Computed values

Crystal; Space group; Functional; Remark; Excess enthalpy over a mechanical mixture of Cmcm LaRh and Cmcm YRh [meV per atom]
LaYRh2; Pm; BLYP; doubtful: it includes the strain energy of another functional's geometry; 12.48